Simulation summary

r²SCAN+rVV10 run on free-standing wurtzite (P6_3mc) GaN(10-10) slab with 6 cation layers, 2×1, bare, 1 In for Ga per cell (33 Å²), dopants in the topmost cation layer (remark: not checked against measurements) finished: mean effective co-ordination number of indium = 3.0, average length of the bonds formed by indium = 2.085 Å, average Bader charge on the indium atoms = 1.46 e, average change in host bond vectors far from the dopant sites = 0.00 Å
r²SCAN+rVV10 run on alpha-cristobalite SiO2 (101) surface carrying 4.9 × 10¹⁴ single silanols/cm², band of the C-H stretch of CH2 bonded to C and N (the higher in wavenumber of 2 such; one mode per cell) at the reacting site before the step O-Hf(NEtMe)(OH)2* + H2O → O-Hf(OH)3* + HNEtMe (earlier: Hf(NEtMe)4 binds at O-H and loses NEtMe as HNEtMe, then H2O replaces the grafted group's NEtMe with OH, releasing HNEtMe (twice)), simulation cell of 1.6 nm² (remark: such values missed their lab check in r2SCAN+rVV10) finished: harmonic frequency ω = 3047 cm^-1, anharmonic frequency (Morse estimate) = 2916 cm^-1, harmonic frequency ω of the deuterated analog (D for H) = 2254 cm^-1
HSE06 run on monoclinic O2Zr (P2_1/c), Ga_Zr-V_O pair, ground-state configuration in each charge state (remark: not checked against measurements) finished: lowest eigenvalue of the elastic dipole tensor in charge state +1, with the Fermi level at the VBM (positive for lattice expansion) = -11.3 eV, P_2 (principal elastic dipole components ordered P_1 ≤ P_2 ≤ P_3, positive = expansive), q = +1, E_F = E_VBM = -6.0 eV, largest principal value of the elastic dipole tensor in charge state +1 with the Fermi level at the VBM (positive for lattice expansion) = 1.3 eV
RPBE on r²SCAN geometries run on tetragonal MoSi2 (I4/mmm), interstitial Be (Be_i) diffusion (remark: not checked against measurements) finished: E_m in the (001) plane = 2.81 eV, migration energy for three-dimensional diffusion = 2.85 eV
optB88-vdW on rev-vdW-DF2 geometries run on clean ruthenium (10-10) surface, ordered monolayer of the phosphonic acid C8H19O3P (R-PO(OH)2 → RPO3H* + ½ H2, R = octyl), 2-molecule cell, 3.49 molecules/nm² (remark: this kind of calculation missed its lab check; such changes were mostly too negative; noisy by about 0.05 eV) finished: work function shift relative to the uncoated surface = -1.23 eV
ωB97M-V//ωB97X-D3(BJ) run on gas-phase dissociation VCl3(NEt2) → VCl2(NEt2) + Cl (remark: not checked against measurements; a structure keeps a stray imaginary mode) finished: BDE at 0 K = 3.14 eV
rev-vdW-DF2 run on the reaction Mo(PF3)6* → Mo(PF3)5* + PF3* on Mo(110) precovered with 6.8 O per nm², 1.75 nm² cell finished: breaking Mo-P bond distance at the TS = 4.14 Å, absolute value of the transition-state imaginary frequency, frozen slab = 34 cm^-1, q_ads(TS), net Bader charge = -0.10 e, ZPE correction to the forward barrier = -0.05 eV
HSE06 on r²SCAN geometries run on amorphous 3:2:1 indium-gallium-zinc oxide, O atom (bonded to 2 In and 2 Zn at 1.98 to 2.21 Å), sample 6, generated by quenching, no defect introduced (remark: such values missed their lab check; a learned potential made the glass) finished: ¹⁷O quadrupole coupling constant (C_Q) = -2.03 MHz
r2SCAN run on amorphous 1:3:2 indium-gallium-zinc oxide, O atom (bonded to 1 In, 2 Ga and 1 Zn; 2.37 Å from the defect) at an O vacancy holding two H (charge 0; as two H on metals; the missing O was bonded to 2 Ga and 2 Zn; nearest metals Zn at 1.9 Å, Ga at 2.0 Å, Ga at 2.1 Å, Zn at 2.4 Å and Zn at 3.4 Å) (remark: such values missed their lab check; a learned potential made the glass) finished: ¹⁷O quadrupole coupling constant (C_Q) = 3.43 MHz, electric field gradient asymmetry parameter = 0.37
DD-RSH-CAM run on cubic Al8As7Sb (F-43m), point defect P_i, chemically ordered alloy (remark: a lower state may be missing; a charge may not be stable; this method missed its lab check on levels) finished: ZPL position for hole capture by a center of charge 0 = 0.90 eV
r2SCAN run on Cu_i near the a-HfO2/a-InGaZn4O7 interface, 1.7 Å into the amorphous InGaZn4O7 from interface 2, bonded to 4 O at charge +3, bonded to 3 O + 2 Zn at charge +1, Fermi level at the VBM of amorphous InGaZn4O7, against fcc Cu (remark: one site in one model; includes a wider rearrangement of the stack; the defect moves or rebonds away from this site; its depth differs with its charge; not checked against measurements) finished: E^f (q = +2) = -1.71 eV
HSE06 ΔSCF run on Al2O3 on Ge(001), Ge atom (bonded to 1 N at 1.92 Å and 3 Ge at 2.43 to 2.54 Å; bonded to the added N; 1.9 Å into the Ge from the interface) at a Ge dangling bond (backed by three Ge) with N in place of the Ge (charge 0; 1.1 Å into the Ge from the interface) in a stack (remark: atoms' shifts narrowly missed their lab check; one small model of the interface) finished: BE(Ge 2p) − mean BE(Ge 2p inside defect-free Ge) = 0.23 eV
r²SCAN with HSE06 band edges run on luzonite-type AlAs4Ga3, point defect P_Al, atomically ordered alloy, each species in equilibrium with its pure elemental phase (remark: not checked against measurements) finished: defect formation energy at mid-gap = 3.06 eV, lowest-formation-energy charge state at midgap = 1 e
RPBE//r²SCAN+rVV10 run on bare monoclinic HfO2(-111), etch step *OH + *OH → *O + H2O(g) (H2O forming from OH and a neighbouring OH; once the site has reacted with 2 HF), 1.31 nm² cell (remark: not checked against measurements; other bonds change too; the initial surface may have a lower form; the reference surface relaxed to a lower form) finished: reaction energy to the separated products = 2.08 eV, ΔE of reaction to fully separated products, at the best site located = 0.88 eV
transition-state theory on PBEsol with r²SCAN+rVV10's prefactor run on niobium adatom on copper (110) (remark: the same calculation in r2SCAN+rVV10 missed its lab check on barriers; the adatom is metastable, as it's lower once it enters or rearranges the surface; functionals disagree on its spin) finished: adatom hop rate per path along the easy diffusion direction at 25 °C = 1.3e+10 s⁻¹, adatom hop rate per path along the easy diffusion direction at 100 °C = 3.6e+10 s⁻¹
transition-state theory on RPBE with PBEsol's prefactor run on a single Pt adatom at an A step (with a square microfacet) of Hf(0001) (remark: the same calculation in r2SCAN+rVV10 missed its lab check on barriers; the slab's magnetism may be an artefact) finished: downhill hop rate across the step edge, per path, 25 °C = 1.3e-07 s⁻¹, downhill hop rate across the step edge, per path, 100 °C = 0.00096 s⁻¹, downhill hop rate across the step edge, per path, 250 °C = 24 s⁻¹, downhill hop rate across the step edge, per path, 400 °C = 6700 s⁻¹
optB86b-vdW on r²SCAN geometries run on hexagonal NTa (P-6m2), vacancy-assisted Pd migration, N-site substitutional–vacancy pair, vacancy also on the N site (remark: not checked against measurements; activation energies built on it missed their lab check) finished: E_m in the (001) plane = 3.68 eV, upper limit on the migration energy for diffusion in all three dimensions = 4.59 eV, energy of the highest solute–vacancy exchange transition state above the lowest-energy solute–vacancy pair = 1.10 eV
HSE06 run on AlN, Mg_Al-Y_Al pair, charge 0, spin 1/2, about Cs symmetry, nucleus: Mg with 4 N at 1.98 to 2.12 Å, part of the defect, 2.12 Å from the atom with the most spin (remark: the isotropic part lacks core polarization) finished: A_iso(²⁵Mg) = 4.13 MHz, ²⁵Mg axial hyperfine parameter b (A∥ = a + 2b) = -0.52 MHz
B3LYP-D4/C-PCM run on intermediate in the aqueous oxidation of the Si-C bond of Si(OSiH3)(OH)2-CH3 (a cluster model of a low-k organosilicate) by H2O2 with F⁻, 3 further explicit waters, etchant at 1 mol/L, its parts already together, multistep oxidation; at this point: adduct finished: silicon–carbon separation along the bond to the leaving group = 1.873 Å
PBEsol run on one Mn adatom on Si(111):F (one F on each surface Si) (remark: the same calculation in r2SCAN+rVV10 missed its lab check on barriers; functionals disagree on its spin; an idealized termination) finished: adatom migration barrier for hopping in the most favourable direction = 0.183 eV
r²SCAN on r²SCAN+rVV10 geometries run on (0001)-oriented wurtzite-phase ZnO, surface-hydroxylated to 5.6 bridging OH groups/nm², intact adsorbed CO, 0.92 nm⁻² coverage (remark: the slab has an unscreened polarization field; a bond of the surface opens) finished: change in the vacuum energy level from the adsorbate-free to the adsorbate-covered surface = 1.19 eV
r²SCAN ΔSCF on r²SCAN+rVV10 geometries run on pristine (101) facet of anatase TiO2, Al atom (bonded to 3 C, and to O of the surface) of intact adsorbed AlMe3, 0.86 nm⁻² coverage (remark: not checked against measurements) finished: Al 2p3/2 binding energy shift relative to Al bonded to 3 C in gas-phase trimethylaluminum = -1.56 eV, initial-state part of the Al 2p3/2 shift relative to Al bonded to 3 C in gaseous AlMe3 = -0.03 eV, aluminum 2p3/2 core-level shift, final-state component, relative to Al bonded to 3 C in gaseous trimethylaluminum (TMA) = -1.53 eV
transition-state theory on r²SCAN+rVV10 with PBEsol's prefactor run on single Fe adatom at an A step (with a square microfacet) of Pt(111) (remark: this method missed its lab check on barriers; the slab's magnetism may be an artefact) finished: ledge-diffusion hop rate per path along the step bottom at 25 °C = 0.27 s⁻¹, ledge-diffusion hop rate per path along the step bottom at 100 °C = 130 s⁻¹, ledge-diffusion hop rate per path along the step bottom at 250 °C = 150000 s⁻¹, ledge-diffusion hop rate per path along the step bottom at 400 °C = 7.7e+06 s⁻¹
LAK on r²SCAN geometries run on MgZnO2 (Pmc21) with Sb on 12.5% of the Zn sites (2.6×10²¹ cm⁻³), ordered alloy, periodic array of neutral dopants, at the undoped r2SCAN lattice, site symmetry m, no spin-orbit coupling (remark: not checked against measurements; the host is distorted throughout the cell; another form is close in energy, and other methods may prefer it) finished: mean energy of the majority-spin Sb p level in the conduction band (above the valence band edge) = 5.04 eV, bottom of the majority-spin Sb p level in the conduction band (above the valence band edge) = 4.17 eV, top of the majority-spin Sb p level in the conduction band (above the valence band edge) = 6.44 eV, filling of the majority-spin Sb p level in the conduction band = 0.0 %, share on Sb of the majority-spin Sb p level in the conduction band = 42 %
r²SCAN-D4/SMD//B3LYP-D4 run on reaction of H3PO4 with SiF3–OSi(OH)3 (model compound for SiO2) that cleaves the Si–O linkage in aqueous solution, cluster-continuum, 1 added explicit waters, etchant at 1 M, addition–elimination via an adduct (remark: this method missed its lab check) finished: Gibbs free energy of activation ΔG‡ at 25 °C for the greatest climb from the reactants or any previously reached minimum = 43.5 kJ/mol, per-bond log10 TST rate (rate in s⁻¹) for 1 M etchant at T = 25 °C = 5.2
LAK on r²SCAN geometries run on amorphous Ga-Zn-O with Ga:Zn = 1:1, O atom (bonded to 2 Ga and 1 Zn; 2.64 Å from the defect) at interstitial H (charge +1; as a hydroxyl; nearest metals Zn at 2.3 Å, Zn at 2.3 Å, Ga at 2.4 Å, Zn at 2.5 Å and Ga at 3.0 Å) (remark: such values missed their lab check; a learned potential made the glass) finished: ¹⁷O quadrupole coupling constant (C_Q) = 4.44 MHz
r²SCAN ΔSCF on HSE06 geometries run on Al2O3 on GaN(0001), O atom (bonded to 2 Al at 1.94 to 1.96 Å and 2 Ga at 2.01 to 2.07 Å; 4.4 Å from the defect's centre; 0.8 Å into the amorphous Al2O3 from the interface at the Ga face (0001) of GaN) at an N vacancy with added 2 F (charge +1; 1.1 Å into the GaN from the interface at the Ga face (0001) of GaN) in a stack (remark: atoms' shifts narrowly missed their lab check; one small model of the interface; the glass has partly ordered; includes a wider rearrangement of the stack) finished: O 1s binding energy shift with respect to the same atom without the defect = 0.48 eV
harmonic transition-state theory on r²SCAN+rVV10//rev-vdW-DF2 run on the reaction Rh(EtCp)(cod)* + O* → Rh(EtCp)* + cyclo[CH(O)CH2CH2CHCHCH2CH2CH]* on Rh(211), cod: 1,5-cyclooctadiene (remark: the same calculation in rev-vdW-DF2 missed its lab check on barriers; an adsorbate's ring lies on the surface, and has nearly left its metal; the barrier may be far too high, as the path may not begin at the reactant's lowest pose; only an estimate, as no saddle converged; the slab's lower magnetic state isn't used) finished: 200 °C forward rate constant per site at unit coverages, log10(k/s⁻¹) = -9.5, 300 °C forward rate constant per site at unit coverages, log10(k/s⁻¹) = -5.7, 400 °C forward rate constant per site at unit coverages, log10(k/s⁻¹) = -3.1, log10(k_rev/s⁻¹) at 300 °C, per site at unit coverages = -13.5
rev-vdW-DF2//r²SCAN+rVV10 run on otherwise H-covered 4H-SiC(000-1), reaction B(CH3)3(g) → B(CH3)2* + CH3* (dissociative adsorption) at two neighbouring top atoms (bare C and bare C), 0.98 nm² cell (remark: not checked against measurements) finished: energy of the product relative to the separated reactants = -3.69 eV
r²SCAN+rVV10 run on Si22C22O33H66 model of organosilicate glass (SiCOH) with a methyl-to-silicon ratio of 1, reaction Si-CH3 + HBr → Si-Br + CH4 of one molecule with one Si-CH3 bond, transition-state structure for one Si–C bond (initially 1.84 Å) chosen for its low-lying TS, where the attacked Si has 3 O and 1 C neighbors and the leaving C has 3 H and 1 Si, at 111°, 111° and 112° to the bond (remark: the glass is a bond-switching model) finished: Bader charge on the attacked Si atom = 3.13 e, partial charge (Bader) on the leaving C = -0.28 e, partial charge (Bader) on the molecule's Br = -0.69 e, Bader charge on the transferred H atom = -0.07 e
ωB97M-V/SMD//B3LYP-D4 run on HF2⁻-mediated In–O bond scission in the In2O3 model cluster In(OH)F(H2O)-OIn(OH)2(H2O) in water, 1 M etchant, 3 more waters treated explicitly, bond from the metal to the incoming group forms first (remark: this method missed its lab check; includes the metal's uptake of water; the metal may hold too few waters; forms with a further bridge, which can be much lower, were left out) finished: ΔG(separated reactants → product complex) at 25 °C = -65.8 kJ/mol
rev-vdW-DF2 run on Al(C2H5)(MeCp) adsorbed on Al-terminated D023-ZrAl3(110) (remark: some starts fell apart, so it may be short-lived) finished: net atoms-in-molecules (AIM) charge of the adsorbate = -0.48 e, adsorbate-induced work function change, one adsorbate per 1.47 nm² = -0.39 eV, largest harmonic frequency of the adsorbed species = 3137 cm^-1